monoclinic GaSnS3 [P21, monoclinic] / r2SCAN+rVV10 / number of electrons in occupied 4s states per Ga atom 1.0 / centre of gravity of the occupied Ga 4s states with respect to the Fermi energy -8.71 eV / number of electrons in occupied 4p states per Ga atom 1.7 / number of electrons in occupied 5s states per Sn atom 1.5 / centre of gravity of the occupied Sn 5s states with respect to the Fermi energy -6.63 eV / number of electrons in occupied 5p states per Sn atom 1.8
orthorhombic K2TcN3 [Cmcm, orthorhombic] / r2SCAN meta-GGA / number of electrons in occupied 3p states per K atom 6.0 / centre of gravity of the occupied K 3p states with respect to the top of the valence band -13.23 eV / number of electrons in occupied 4d states per Tc atom 4.6 / centre of gravity of the occupied Tc 4d states with respect to the top of the valence band -4.22 eV / number of electrons in occupied 2p states per N atom 4.1 / centre of gravity of the occupied N 2p states with respect to the top of the valence band -2.16 eV
monoclinic C14H13PS [P21, monoclinic] / r2SCAN+rVV10 / mh* (∥ b) 6.3 m_0 / effective mass of holes at 7° to the a-axis 16 m_0
Sr6AsN2Cl3 [C2/m] / HSE06 hybrid DFT / calculated min. direct gap 2.51 eV / calculated Eg^SOC 2.50 eV
rhombohedral AgAuSn6 [R-3, rhombohedral] / r2SCAN meta-GGA / hyperbolic window width 0.00 eV / absorptive part ε2 of the interband dielectric function averaged from 800 to 2500 nm 84
rhombohedral PmCl2F [R3m, rhombohedral] / r2SCAN+rVV10 / average electron effective mass 1.20 m_0
Ba2MgPd4Ge3 [P-4m2] / r2SCAN meta-GGA / Mg quadrupolar coupling constant CQ (absolute value) 4.88 MHz / frequency of the uppermost Mg NQR line 1.46 MHz
rhombohedral Y8AsP3Te3 [R-3m, rhombohedral] / r2SCAN+rVV10 / total DOS at the Fermi energy calculated with SOC 0.44 per eV per atom
FePdF6 [R-3] / r2SCAN+U / n-type DOS effective mass 3.2 m_0 / NC (300 K) 1.4e+20 cm^-3 / spacing of the two lowest conduction bands in the spin channel of the CBM 1.68 eV / energy distance to the bottom of the conduction band of opposite spin 0.86 eV / hole effective mass mh* 1.9 m_0 / mdh* 1.6 m_0
CsH2AsO4 [Fdd2] / r2SCAN meta-GGA / elastic stiffness constant C11 30.7 GPa / elastic stiffness constant C12 26.2 GPa / elastic stiffness constant C13 13.3 GPa / elastic stiffness constant C22 31.6 GPa / elastic stiffness constant C23 13.3 GPa / elastic stiffness constant C33 42.9 GPa
Ag4P3Se4 [P-1] / r2SCAN meta-GGA / E_f -0.15 eV per atom
orthorhombic La2MgIr2 [Immm, orthorhombic] / r2SCAN meta-GGA / reflectance dip wavelength 490 nm / reflectivity at the bottom of the spectral dip 44 %